We ran r2SCAN+rVV10 on the (010) face of orthorhombic Cs2 Pt1 Te2 (space group Immm) and found that its γ_surf is 0.43 J/m^2.
We ran HSE06 hybrid DFT on LaScN2 (space group R-3m) and found that its formation enthalpy is -1.52 eV per atom.
When orthorhombic Al1 Ga1 O3 (space group Pna2_1) is calculated with r2SCAN meta-GGA, the formation enthalpy is -2.69 eV per atom.
When ZnBe4Se5 (space group R3m) (temperature: 300) is calculated with Boltzmann equation in PET-MAD, on a structure that the potential relaxed and DFT didn't, the MLIP-BTE ⟨κ_lat⟩ at 300 K is 32.21 W/(m·K), the largest principal value of the lattice thermal conductivity tensor at 300 K (machine learning interatomic potential, phonon BTE) is 39.15 W/(m·K), the smallest eigenvalue of κ_lat (ML potential, phonon BTE, T = 300 K) is 18.33 W/(m·K), the κL anisotropy (max/min) at 300 K from the phonon BTE with an ML potential is 2.14, the average lattice thermal conductivity without isotope scattering at 300 K from the Boltzmann transport equation with a machine-learned interatomic potential is 41.04 W/(m·K) and the average phonon linewidth as a percentage of frequency at 300 K from a BTE calculation with a machine learning potential (MLP) is 0.40 %.
We ran r2SCAN+rVV10 on rhombohedral Ba1 Bi2 K2 (space group R-3m) and found that its formation enthalpy is -0.70 eV per atom.
We ran r2SCAN+rVV10 on Zn4Sn2SeS3Cl8 (space group Pm) and found that its ρ_calc is 3.65 g cm⁻³, its ΔE vs. competing phases is 22 meV per atom and its atomization energy per atom is 3.10 eV per atom.
When Hg2Si3O8 (space group P21/c) is calculated with r2SCAN meta-GGA, the atomic volume is 15.7 Å3/atom.
When La3BiO7 (space group Cmcm) is calculated with HSE06 hybrid DFT, the theoretical bandgap is 2.93 eV.
When monoclinic Cs2 Nd3 Te6 Tl1 (space group C2/m) is calculated with r2SCAN+rVV10, the atomic volume is 39.5 Å3/atom.
When hexagonal Mo1 Te1 (space group P6_3/m) is calculated with r2SCAN+rVV10, the bulk elastic modulus is 29 GPa.
We ran r2SCAN meta-GGA on triclinic Gd9 Nb1 O28 Ti6 (space group P1) and found that its theoretical bandgap is 3.24 eV.
We ran DD-r2SCANH with spin-orbit coupling on rutile HfO2 (space group P42/mnm) and found that its excess of the smallest direct bandgap over the fundamental bandgap at the DD-r2SCANH level is 0.00 eV.
We ran r2SCAN meta-GGA on the (01-11) surface of TiMo2 (space group P-3m1) and found that its electron work function is 4.58 eV.
We ran r2SCAN meta-GGA on tetragonal Mg1 Na1 Rb1 Sb1 (space group P4/nmm) and found that its width of the transparency window above the lowest plasmon is 0.00 eV, its hyperbolic window width ΔE is 0.69 eV, its C* value in CIELAB colour space is 15, its L* colour parameter is 55, its CIELAB a* is -15 and its b* (yellowness/blueness) is -1.
When Ti3Nb2Fe4CuAs5 (space group I-4m2) is calculated with HSE06 hybrid DFT, the theoretical bandgap is 0.40 eV.
When tetragonal Al1 As3 Pt7 Sr2 (space group I-4m2) is calculated with r2SCAN, from the optical spectrum, the ħω_p (Drude) is 2.38 eV.
We ran perturbation theory (r2SCAN) on orthorhombic Ag1 Na2 Sb1 (space group Cmcm) (temperature: 600, bands: hse06, carriers: electrons, doping: 19) and found that its high-frequency dielectric constant used as input to AMSET is 10.4.
When trigonal In2 S2 Se1 (space group P-3m1) is calculated with r2SCAN+rVV10, the modulus of rigidity (G) is 22 GPa and the Young's modulus (Y) is 56 GPa.
When the (100) face of cubic Mg3 O4 Zn1 (space group Pm-3m) is calculated with r2SCAN meta-GGA, the γ_surf is 1.02 J/m^2.
When tetragonal Cs1 H1 Te1 (space group I4/m) is calculated with r2SCAN+rVV10, the theoretical bandgap is 2.45 eV.
When the (111) face of tetragonal Hg2 Mg1 (space group P4/nmm) is calculated with r2SCAN meta-GGA, the γ_surf is 0.34 J/m^2.
We ran r2SCAN meta-GGA on Be12BC5 (space group P4/mmm) and found that its ρ_calc is 2.39 g cm⁻³, its ΔE vs. competing phases is 32 meV per atom, its atomization energy per atom is 5.21 eV per atom and its Fermi-level density of states is 0.05 per eV per atom.
We ran r2SCAN+rVV10 on Ag6SiO4(SO4) (space group I41/amd) and found that its theoretical bandgap is 0.07 eV.
When the (001) face of orthorhombic Ca1 Mg1 S8 Tm5 (space group Cmc2_1) is calculated with r2SCAN meta-GGA, the γ_surf is 0.67 J/m^2.